Simulation summary

crystal  case  method  remark  total binding energy of the two coadsorbed reactants relative to the free molecules and surface (negative if bound) [eV]  net energy change from isolated reactants to isolated products [eV]  ΔE (separated reactants → adsorbed products) [eV]  desorption energy E_des of both gas-phase products [eV]
α-cristobalite SiO2(101) with 4.9 Si-CH3 per nm²  etch step (*O)3Si(CH3) + HF(g) + H2O(g) → (*O)3SiF + CH4(g) + H2O(g) (HF replacing CH3, with H2O as the proton's relay), 1.63 nm² cell  rev-vdW-DF2//r2SCAN+rVV10  not checked against measurements  -0.86  -1.51  -1.89  0.38